First-principles data

At the HSE06 level, a H interstitial in DyPSe3S in P-1 (remark: 4f levels left out) shows a (+1/-1) transition level above the valence band of 1.61 eV and a (+1/-1) transition level below the conduction band of 0.52 eV.